According to hybrid DFT (HSE06), monoclinic La2Ni3PdAu3 in Cm, no. 8 (remark: doubtful: the cell and its end members may not have kept one structure) has an alloy formation enthalpy from the Fmmm parent compounds La2Ni3Pd4 and La2Ni3Au4 of -12.15 meV/atom.